compound	space group	case	theory	volume [Å³/atom]
Ti2As2TeSe	Imm2	-	DFT (r2SCAN)	19.2
rhombohedral magnesium selenide (MgSe2)	R-3m, no. 166	biaxial ε_∥ = +2.4%, (0001) plane	DFT-PBEsol	25.4
Ga2Al3P4As	Imm2	+1.2% biaxial strain in the (010) plane	GFN1-xTB (tight binding)	22.2
monoclinic sodium calcium hafnium telluride (Na2CaHfTe4)	P2/m, no. 10	-	rev-vdW-DF2	30.0
monoclinic magnesium mercury cadmium telluride (MgHgCd2Te4)	Cm, no. 8	-	hybrid DFT (HSE06)	35.0
rhombohedral nickel chromium tin oxide (NiCr2SnO6)	R3, no. 146	-	DFT-PBEsol	10.2
orthorhombic barium strontium cadmium telluride (BaSr2CdTe4)	Cmmm, no. 65	-	DFT (r2SCAN)	36.7
Pd2NiSi6	P-3m1	-	mBEEF	14.8
hexagonal intermetallic Li5Pt	P-62m, no. 189	-	vdW-DF3-opt2	15.0
tetragonal intermetallic WAg2Cu	P4/mmm, no. 123	-	EAM (force field)	16.2
cubic intermetallic CaPdAu4	F-43m, no. 216	-	PET-OMAD-S (machine-learned potential)	18.7
AgInSTe	Cc	-	BEEF-vdW	30.6